First-principles data

Task: estimate the MACE-MPA-0 (machine-learned potential) result for SrAg2 [Imma].
Answer: ΔHf -0.3 eV per atom